DFT results

## hexagonal gallium mononitride, Fe on the Ga site adjacent to a vacant N site, charge +3, spin 5/2, about C3v symmetry, nucleus: Ga with 4 N at 1.94 to 1.96 Å, 4.11 Å from the atom with the most spin, mean of 3 alike
HSE results
remark: the isotropic part lacks core polarization
isotropic hf interaction constant a of ⁶⁹Ga: -0.42 MHz
anisotropic part (A∥ − a_iso)/2 of the ⁶⁹Ga hyperfine interaction: 0.26 MHz